Computed values

wurtzite CdTe [P6<sub>3</sub>mc, hexagonal], -0.8% biaxial strain parallel to (10-10)
functional: PBEsol
electron band mass: 0.06 m_0
experiment: unstrained CdTe (zincblende, F-43m): electron mass 0.1 m_e

As<sub>4</sub>CaMg<sub>5</sub> [P-3m1, trigonal], +2% biaxial strain in (0001), no Poisson relaxation
functional: LMBJ
electron band mass: 0.43 m_0

C<sub>18</sub>H<sub>18</sub>Br<sub>2</sub>N<sub>2</sub>O<sub>2</sub> [P-1, triclinic]
functional: rVV10
remark: doubtful
electron band mass: 2.95 m_0

Al<sub>2</sub>HfO<sub>6</sub>Pb [Amm2, orthorhombic]
functional: r²SCAN
electron band mass: 0.84 m_0

ordered Mg<sub>0.5</sub>Zn<sub>0.5</sub>TeO<sub>4</sub> [P2, monoclinic]
functional: PBEsol
electron band mass: 0.27 m_0

KO<sub>3</sub>Ta [Pm-3m, cubic]
functional: SCAN+rVV10
electron band mass: 0.41 m_0
experiment: electron mass 0.5 m_e (density-of-states, degenerate n-type, Schottky barrier tunnelling)

O<sub>3</sub>SnZr [Amm2, orthorhombic], +1% biaxial strain in (010), no Poisson relaxation
functional: GLLB-SC
electron band mass: 0.42 m_0

ordered GaSe<sub>0.5</sub>S<sub>0.5</sub> [R3m, rhombohedral], +2% biaxial strain parallel to (0001)
functional: r²SCAN+D3(BJ)
electron band mass: 0.18 m_0

F<sub>4</sub>Si [C2/c, monoclinic]
functional: r²SCAN+D3(BJ)
electron band mass: 0.62 m_0

Ga3Al2P4Sb [Imm2]
functional: PBEsol
electron band mass: 0.19 m_0

Ag<sub>2</sub>K<sub>2</sub>Se<sub>4</sub>Ti [C222, orthorhombic]
functional: TASK
remark: doubtful
electron band mass: 2.08 m_0

BaO<sub>6</sub>P<sub>2</sub> [C2/c, monoclinic]
functional: N12
electron band mass: 0.59 m_0

C4H12CuN2O4 [P21/c], at 2 GPa
functional: HSE06+D3
remark: doubtful: two programs disagree under rVV10
electron band mass: 4.74 m_0

Br<sub>4</sub>Cl<sub>2</sub>LiRbTe [C2, monoclinic], at the lattice parameters of CsLiTeBr<sub>4</sub>Cl<sub>2</sub>
functional: HSE06
electron band mass: 1.81 m_0

C<sub>4</sub>GaLiN<sub>4</sub> [P-43m, cubic]
functional: AM05
remark: doubtful
electron band mass: 2.60 m_0

K2TiBr4I2 [C2/m], at 1.5 GPa
functional: r²SCAN
remark: doubtful
electron band mass: 1.67 m_0

C<sub>18</sub>H<sub>10</sub>Se<sub>2</sub> [P2<sub>1</sub>/c, monoclinic]
functional: rVV10
remark: doubtful
electron band mass: 3.92 m_0

HgLi<sub>2</sub>S<sub>2</sub>Se<sub>2</sub>Si [Fmm2, orthorhombic]
functional: r²SCAN
electron band mass: 0.22 m_0

AsPS<sub>6</sub>Sn [R3, rhombohedral]
functional: r²SCAN
electron band mass: 0.29 m_0

Br<sub>3</sub>Si [R-3, rhombohedral]
functional: PBEsol+D3
remark: doubtful
electron band mass: 1.19 m_0

MgBAsO5 [P3121]
functional: PBEsol
electron band mass: 0.43 m_0

CO<sub>2</sub> [Pbcn, orthorhombic], -0.75% biaxial strain parallel to (100)
functional: r²SCAN+D3(BJ)
electron band mass: 0.71 m_0

2H-AgInO<sub>2</sub>
functional: PBEsol
remark: doubtful: the gap is so narrow that the bands may be inverted
electron band mass: 0.30 m_0

Al2Te2S3 [C2/m]
functional: r²SCAN+rVV10
remark: doubtful
electron band mass: 0.60 m_0